compound, symmetry, case, method, remark, binding energy (positive if they attract) (Fermi level at the host's own trapped hole's level) [eV]
o-hafnium(IV) oxide, Pca21, substitutional Ti on the Hf site complexed with an O self-interstitial (Ti_Hf–O_i), HSE06, the host may rearrange around Ti_Hf(+2); the host may rearrange around O_i(+2), 0.25